First-principles data

Al4Ru2Co4WTi [Pmm2] was studied in DFT (PBEsol), where its net magnetization equals 0.12 Bohr magnetons per atom.
Within DFT (PBEsol), the Rb2HOCl(100) surface [P2_1/m] (film 12.5 angstroms in thickness) is found to have a surface energy per unit area of 0.18 J m⁻².
Within SOGGA, WMoBaO6 [P312] is found to have a density of states within about 0.4 eV of the Fermi energy of 0.384 states/eV per atom, an electron spin polarization in an energy window around E_F of 79.79 % and a largest on-site spin moment of 1.403 μB.
the Al3Pd2PtZr3(10-10) surface [P-62m] (film 17.9 angstroms in thickness) was studied in hybrid DFT (HSE06), where its density of states within about 0.2 eV of the Fermi energy equals 0.488 states/eV per atom.
Within optPBE-vdW, Cu2Bi2SrBaS6 [Amm2] is found to have a mean atomic volume of 23.9 Å3/atom.
Within DFT (r2SCAN), Ag4Pd4CaSr3 [Pmm2] is found to have a transverse elastic wave velocity in the polycrystal of 1.917 km/s and a Debye temperature from elastic constants of 230.7 K.
the CrBaS2(100) surface [P4/nmm] (film 11.4 angstroms in thickness) was studied in DFT (r2SCAN), where its work function equals 3.38 eV.
Within r2SCAN+SOC, Sc4Sb2PS [P2/m] is found to have a density of states within about 0.4 eV of the Fermi energy of 0.340 states/eV per atom.
Within rVV10, a sheet of RuS [P4/nmm] (1 layer) is found to have a formation energy per atom of -0.27 eV per atom.
Within BEEF-vdW, the AlBNP(11-20) surface [P3m1] (film 4.7 angstroms in thickness) (remark: doubtful: it includes the strain energy of another functional's geometry) is found to have a surface energy per unit area of 1.43 J m⁻².
Within DFT (r2SCAN), a neutral S interstitial in Pb7STe6 [C2/m] (simulation box of 42 atoms) is found to have a calculated largest gap near E_F of 0.900 eV and a calculated occupied-unoccupied gap of 0.900 eV.
Within PET-MAD-S 1.6 (machine-learned potential), FrRbK2Br4 [P2/m] is found to have a formation energy per atom of -2.05 eV per atom.